Simulation summary

When Pb incorporated on the Ga sublattice in GaAl₇N₈ (space group Cm) (chemically ordered alloy) is calculated with hybrid DFT (HSE06) (remark: this method missed its lab check), the highest stable charge q is 1 e and the lower end of the stable charge-state range is -1 e.
When Fe on Ga's site in GaAl3P4 (space group P-43m) (an ordered alloy) is calculated with hybrid DFT (HSE06) (remark: this method missed its lab check), the highest stable charge q is 0.00 e and the lower end of the stable charge-state range is -1 e.
We ran DD-RSH-CAM on F incorporated on the Se sublattice in Zn₄SeS₃ (space group P4̄3m) (chemically ordered alloy) (remark: this method missed its lab check) and found that its highest stable charge q is 1 e and its lower end of the stable charge-state range is -1 e.
When Ag on Al's site in In3AlAs4 (space group P-43m) (an ordered alloy) is calculated with r2SCAN+rVV10 with HSE06 band edges, the highest stable charge q is 0.00 e and the lower end of the stable charge-state range is -2 e.
When Ag incorporated on the Zr sublattice in HfZrO₄ (space group P1̄) (chemically ordered alloy) is calculated with r2SCAN with HSE06 band edges (remark: a further charge may be stable), the highest stable charge q is 1 e and the lower end of the stable charge-state range is -3 e.
When interstitial Ag in Bi3SbTe6 (space group R-3m) (an ordered alloy) is calculated with hybrid DFT (HSE06) (remark: a lower state may be missing; this method missed its lab check), the highest stable charge q is 1 e and the lower end of the stable charge-state range is 0.00 e.
When P incorporated on the Mo sublattice in 2H-MoSe₂ is calculated with hybrid DFT (HSE06) (remark: this method missed its lab check), the highest stable charge q is 0.00 e.
We ran DD-RSH-CAM on Gd incorporated on the Mg sublattice in MgZn₃Se₄ (space group P4̄3m) (chemically ordered alloy) (remark: this method missed its lab check) and found that its highest stable charge q is 1 e and its lower end of the stable charge-state range is 0.00 e.
We ran hybrid DFT (HSE06) on La incorporated on the Ti sublattice in tetragonal perovskite BaTiO₃ (remark: the perfect host is probably unstable at 0 K; not checked against measurements) and found that its highest stable charge q is 1 e.
When B on Ge's site in Ge4SeS3 (space group P-1) (an ordered alloy, on the 2i site with 2 S + 1 Se neighbours at a mean 2.47 Å) is calculated with hybrid DFT (HSE06) (remark: a lower state may be missing; not checked against measurements), the highest stable charge q is 1 e and the lower end of the stable charge-state range is -1 e.
We ran DD-RSH-CAM on Zr incorporated on the Sb sublattice in orthorhombic Sb₂S₃ (4c Wyckoff site, 5 S neighbors, mean distance 2.70 Å) (remark: a lower state may be missing; this method missed its lab check) and found that its highest stable charge q is 1 e and its lower end of the stable charge-state range is -1 e.
When Ba incorporated on the In sublattice in InSb is calculated with r2SCAN+rVV10 with HSE06 band edges (remark: this method missed its lab check), the highest stable charge q is 1 e and the lower end of the stable charge-state range is 0.00 e.